First-principles data

AgScP2Se6 (P-31c) was studied in r²SCAN+rVV10 (remark: without LO-TO splitting), where its top optical phonon equals 484 cm-1.
Within r²SCAN+rVV10, CuHg2AlTe4 (Pmn21) (remark: without LO-TO splitting) is found to have a top optical phonon of 313 cm-1.
BaSi2TeO8 (C2/m) was studied in r²SCAN (remark: has imaginary modes; without LO-TO splitting), where its top optical phonon equals 1123 cm-1.
Sr2PdTeO6 (C2/m) was studied in r²SCAN (remark: without LO-TO splitting), where its top optical phonon equals 725 cm-1.
anti-CdCl2-type Cs2O was studied in r²SCAN+rVV10 (remark: without LO-TO splitting), where its top optical phonon equals 285 cm-1.
Hf4CoP (P4/mcc) was studied in r²SCAN (remark: without LO-TO splitting), where its top optical phonon equals 305 cm-1.
Within r²SCAN, YSi3N5 (P212121) (remark: without LO-TO splitting) is found to have a top optical phonon of 1224 cm-1.
Within r²SCAN, KMn(CN)3 (P21/c) (remark: without LO-TO splitting) is found to have a top optical phonon of 2106 cm-1.
Ba2PtH6 (Cmce) was studied in r²SCAN (remark: without LO-TO splitting), where its top optical phonon equals 2041 cm-1.
Within r²SCAN, CoNb4S8 (P63/mmc) (remark: without LO-TO splitting) is found to have a top optical phonon of 415 cm-1.
Within r²SCAN+U, La2Ti3VO10 (C222) (remark: has imaginary modes; without LO-TO splitting) is found to have a top optical phonon of 709 cm-1.
Li4Ba3As4 (Immm) was studied in r²SCAN (remark: without LO-TO splitting), where its top optical phonon equals 387 cm-1.
Within r²SCAN, ortho-II Ba4Y2Cu6O13 (remark: without LO-TO splitting) is found to have a top optical phonon of 663 cm-1.
Within r²SCAN+rVV10, C2H5Cl3O (Pca21) (remark: without LO-TO splitting) is found to have a top optical phonon of 3281 cm-1.
CaSb2S4 (C2) was studied in r²SCAN+rVV10 (remark: without LO-TO splitting), where its top optical phonon equals 347 cm-1.
RbF·H2O (Pnma) was studied in r²SCAN (remark: without LO-TO splitting), where its top optical phonon equals 3327 cm-1.
Within r²SCAN+U, BaNiMo2O8 (R-3) (remark: without LO-TO splitting) is found to have a top optical phonon of 907 cm-1.
In3Al5O12 (Ia-3d) was studied in r²SCAN (remark: without LO-TO splitting), where its top optical phonon equals 900 cm-1.
Within r²SCAN, LiScSi2O6 (C2/c) (remark: without LO-TO splitting) is found to have a top optical phonon of 1083 cm-1.
Within r²SCAN+rVV10, SrPd2Bi2 (P4/nmm) (remark: has imaginary modes; without LO-TO splitting) is found to have a top optical phonon of 162 cm-1.
Within r²SCAN, Heusler Cu2ZrAl (Fm-3m) (remark: without LO-TO splitting) is found to have a top optical phonon of 267 cm-1.
Within r²SCAN, CsLaP4O12 (P21) (remark: without LO-TO splitting) is found to have a top optical phonon of 1335 cm-1.
Within r²SCAN+U, YTiF6 (Immm) (remark: has imaginary modes; without LO-TO splitting) is found to have a top optical phonon of 628 cm-1.
Within r²SCAN, K2TcF6 (P-3m1) (remark: without LO-TO splitting) is found to have a top optical phonon of 604 cm-1.